Simulation summary

H-terminated Si(100)-(2×1), one H per dimer atom, with 3.4 HF per nm² adsorbed, 1.18 nm² cell by r2SCAN+rVV10 (remark: a rebuilt layer, which a real surface needn't reach; this method missed its lab check on level shifts) → highest occupied level of the slab (relative to vacuum) -5.86 eV, lowest unoccupied level of the slab (relative to vacuum) -4.28 eV
AlF* dissociation to Al* and F* on the Mo(110) surface by r2SCAN+rVV10//rev-vdW-DF2 (remark: this method puts whole depositions too far uphill) → reaction energy (each species adsorbed separately) 0.62 eV
hydroxylated monoclinic HfO2(-111) surface (2.3 terminal OH/nm², 2.3 bridging OH/nm²), Hf atom (in C6H15HfN2; bonded to 2 N and C, and to 2 O of the surface) of the adsorbed product of the step O-Hf(NEtMe)3* → O-Hf(NEtMe)(NMeCHMe)* + HNEtMe (earlier: Hf(NEtMe)4 binds at O-H and loses NEtMe as HNEtMe), coverage 0.76 per nm² by PBEsol ΔSCF on r2SCAN+rVV10 geometries (remark: its lab check passed, but had no case like this; the product may have lower forms; less sure for a transition metal in a compound) → core-level Hf 4f7/2 binding-energy shift (relative to the substrate's own line) -0.79 eV
breaking of the Si-N bond by OH⁻(aq) in SiN_x modeled as the cluster Si(NHSiH3)(NH2)2-NH2, 3 further explicit waters, etchant at 1 mol/L, associative path by ωB97M-V/SMD//B3LYP-D4 (remark: this method missed its lab check) → Gibbs energy of the reactant complex relative to the separated reactants (25 °C) 27.1 kJ/mol, Gibbs energy of the first transition state relative to the separated reactants (Si-O forms, 25 °C) 61.1 kJ/mol, Gibbs energy of the first intermediate relative to the separated reactants (adduct, 25 °C) 36.2 kJ/mol, Gibbs energy of the second transition state relative to the separated reactants (H transfer, 25 °C) 39.6 kJ/mol, Gibbs energy of the second intermediate relative to the separated reactants (adduct, 25 °C) 19.3 kJ/mol, Gibbs energy of the product complex relative to the separated reactants (25 °C) -34.2 kJ/mol
InGaZnO4 in P2/m, Li on Zn's site next to N on O's site, Ga and Zn ordered in rows, charge +1, spin 1/2, on the O site with 2 Ga and 2 Zn at a mean 2.03 Å, about C1 symmetry, nucleus: In with 6 O at 2.09 to 2.28 Å, 3.02 Å from the atom with the most spin by PBEsol on HSE06 geometries (remark: this charge is never the stable one; the isotropic part lacks core polarization) → isotropic ¹¹⁵In hyperfine coupling a -34.5 MHz, axial ¹¹⁵In hyperfine coupling b (A∥ = a + 2b) 0.91 MHz
the reaction CH2NH* → CH2N* + H* on Co/Si-terminated CoSi(100) by RPBE//rev-vdW-DF2 (remark: not checked against measurements) → reaction energy (each species adsorbed separately) 0.63 eV
the reaction SiClI3* → SiI3* + Cl* on Si-terminated C49-TiSi2(021) (axes a < c < b) by RPBE//rev-vdW-DF2 (remark: not checked against measurements; the surface itself rearranges; an adsorbate has partly split) → reaction energy (each species adsorbed separately) -0.67 eV
4H polytype of SiC (P6₃mc) in which antimony occupies 0.781% of the silicon sites (3.8×10²⁰ dopants per cm³), periodic array of neutral dopants, site beside 4 C (hexagonal), at the undoped r2SCAN lattice, site symmetry 3m, no spin-orbit coupling by LAK on r2SCAN geometries (remark: the same calculation in HSE06 missed its lab check; another form is close in energy, and other methods may prefer it) → optical effective mass (undoped host with as many electrons in rigid bands) 0.422 m_e, unscreened plasma energy (undoped host with as many electrons in rigid bands) 1.11 eV
the gas-phase dissociation WCl3 → WCl2 + Cl by B2GP-PLYP-D3(BJ)//ωB97X-D3(BJ) (remark: not checked against measurements; a ground state's spin is unsure) → bond dissociation energy at 0 K 4.50 eV
gas-phase dissociative electron attachment e⁻ + Sn(iPr)(NMe2)2 → Sn(NMe2)2 + iPr⁻ by r2SCAN-D4//ωB97X-D3(BJ) (remark: not checked against measurements) → thermochemical threshold energy at 0 K 1.00 eV
OH-terminated α-cristobalite SiO2(101) bearing 4.9 single Si–OH groups per square nanometer, Hf atom (in C4H13HfN2O; bonded to 2 N and O, and to 2 O of the surface) of the adsorbed product of the step O-Hf(C5H5)(NMe2)2* + H2O → O-Hf(NMe2)2(OH)* + CpH (earlier: HfCp(NMe2)3 binds at O-H and loses NMe2 as HNMe2), coverage 0.61 per nm² by PBEsol ΔSCF on r2SCAN+rVV10 geometries (remark: its lab check passed, but had no case like this; its calibration, in a metal, may not carry over; the product may have lower forms; less sure for a transition metal in a compound) → core-level Hf 4f7/2 binding energy (from the vacuum level of the adsorbate-free surface, calibrated to one measured line) 21.50 eV
Hf0.5Zr0.5O2, tetragonal, S.G. P42/nmc, cation sites 12.5% Gd and 12.5% Nb, stress-free, one quasi-random Hf12Zr12Gd4Nb4O64 cell by DFT (LDA) (remark: the same calculation in r2SCAN+rVV10 missed its lab check) → mean static permittivity (at fixed strain) 35.2, lowest principal static permittivity (at fixed strain) 24.6, middle principal static permittivity (at fixed strain) 38.8, highest principal static permittivity (at fixed strain) 42.1
CH3CHCH2N(CH3)CH3 on the Ni/Si-terminated (111) surface of NiSi by rev-vdW-DF2 (remark: this method missed its lab check) → formation energy (against CH4(g), NH3(g) and H2(g)) 2.48 eV
the gas-phase dissociation CFClBr → CFCl + Br by CCSD(T)//ωB97X-D3(BJ) (remark: not checked against measurements) → bond dissociation energy at 0 K 1.77 eV
Cu in Fm-3m, diffusion of interstitial Cl by RPBE + harmonic transition-state theory on rescaled r2SCAN geometries and vibrations (remark: not checked against measurements; the small cell strains the interstitial, raising its energy; the small cell strains the saddle, raising its energy; most of the impurity would be trapped at vacancies, so a measured diffusivity would be lower) → log10 of the diffusivity in m²/s (100 °C) -9.3, log10 of the diffusivity in m²/s (400 °C) -8.1, log10 of the diffusivity in m²/s (800 °C) -7.5, activation energy of diffusion (Arrhenius slope at 400 °C) 0.21 eV, log10 of the diffusion prefactor D0 in m²/s (400 °C) -6.5
O-atom loss on electron ionization of gaseous AsO(OH) (products: As(OH)⁺ + O + 2 e⁻) by PBE0-D3(BJ)//ωB97X-D3(BJ) (remark: not checked against measurements) → thermochemical threshold energy at 0 K 13.87 eV
non-crystalline In-Ga oxide of metal composition In:Ga = 3:1, In atom (bonded to 5 O and 1 H; to 6 O without the defect; 2.44 Å from the defect) at an O vacancy holding one H (charge +1; as H on metal; the missing O was bonded to 4 In; nearest metals In at 2.0 Å, In at 2.4 Å, In at 2.5 Å, In at 2.6 Å and In at 3.2 Å) by DFT (r2SCAN) (remark: not checked against measurements; a learned potential made the glass; without the cell's charged background, about 0.2 eV higher per unit of positive charge; with the core hole its sign may differ) → initial-state In 1s binding-energy shift (relative to its element's mean in the defect-free film) 0.09 eV, initial-state In 1s binding-energy shift (relative to the same atom without the defect) 0.30 eV
SiH2OH(ads) → SiHOH(ads) + H(ads) on Si-terminated Mo5Si3(110) by optB88-vdW//rev-vdW-DF2 (remark: the same calculation in rev-vdW-DF2 missed its lab check) → activation barrier from the adsorbed reactant 0.63 eV
Si4O5N2 on Si(001), Si dangling bond (backed by three Si, a model of the Pb1 centre) near the interface, 1.0 Å into the Si from interface 2, total charge +1, reaction: Si-H + H in a bond of the channel → bare Si + H2 by DFT (r2SCAN) (remark: one path at one site in one model; the H2 is bound to the site; the reactants have a lower arrangement; only H's modes are counted; the same calculation in HSE06 missed its lab check) → zero-point correction to the forward barrier (with hydrogen) -0.076 eV, zero-point correction to the forward barrier (with deuterium) -0.054 eV, zero-point correction to the reverse barrier (with hydrogen) -0.067 eV, zero-point correction to the reverse barrier (with deuterium) -0.047 eV, zero-point correction to the reaction energy (with hydrogen) -0.009 eV, zero-point correction to the reaction energy (with deuterium) -0.006 eV
the gas-phase reaction PCl2(NEtMe) → PCl2 + NEtMe by a collision-limit estimate on ωB97M-V//PBE0-D3(BJ) (remark: not checked against measurements) → log10 of an upper bound on the high-pressure rate constant in s⁻¹ (200 °C) -13.9, log10 of an upper bound on the high-pressure rate constant in s⁻¹ (300 °C) -8.0, log10 of an upper bound on the high-pressure rate constant in s⁻¹ (400 °C) -3.9
monoclinic ZrO2, space group P21/c, doped with nickel (6.25% of cation sites) and containing 3.12% compensating oxygen vacancies, stress-free, one quasi-random Zr30Ni2O62 cell by DFT (r2SCAN) → mean static permittivity (at fixed strain) 19.3, lowest principal static permittivity (at fixed strain) 16.2, middle principal static permittivity (at fixed strain) 20.1, highest principal static permittivity (at fixed strain) 21.4
4H-SiC (P63mc) with P on 1.56% of the C sites (7.6×10²⁰ cm⁻³), periodic array of neutral dopants, site beside 4 Si (hexagonal), at the undoped r2SCAN lattice, site symmetry 3m, no spin-orbit coupling by HSE06 on r2SCAN geometries (remark: not checked against measurements; another form is close in energy, and other methods may prefer it) → shift of the valence band edge on doping (aligned at the host's cores) -0.002 eV, spectral weight kept by the valence band edge 98 %, share of the valence band edge on P 2.4 %, shift of the conduction band edge on doping (aligned at the host's cores) -0.099 eV, spectral weight kept by the conduction band edge 94 %, share of the conduction band edge on P 1.8 %
wurtzite AlN with Sc on 50% of the cation sites, (0001) film at -3% biaxial strain, one quasi-random Al24Sc24N48 cell, uniform polarization reversal through the layered hexagonal structure by r2SCAN+rVV10 → volume per cation site (at the transition state) 21.36 Å³, c/a ratio (at the transition state) 1.394, computed band gap (at the transition state) 1.30 eV
P on the Al site at the coincidence interface between RuAl(110) and Si-terminated 3C-SiC(111), one solute atom per 1.64 nm², matched at 13:20 surface cells, rotated by 16.1°, SiC strained by 0.8% and -1.3% by DFT (r2SCAN) (remark: not checked against measurements; an idealized interface, with no sites tried inside the SiC; the host has moments that may be an artifact) → segregation energy from a substitutional site in bulk RuAl (negative if bound) (most stable site) -0.52 eV